a bilayer of GaSe-type GaInS2 (S-In-Ga-S from the bottom) on PtSe2 with its upper layer shifted 1/6 of the cell's long diagonal from AbC CaaC stacking, sites lettered from the bottom, anions in capitals, strained to a common lattice, AbC AbbA is at 1/3 / r2SCAN+rVV10 (remark: not checked against measurements) / energy relative to AbC AbbA stacking 45.47 meV per unit cell / vertical separation between the closest atomic planes of neighboring layers 3.494 Å / electrostatic potential of the top vacuum region relative to the bottom one 440.3 mV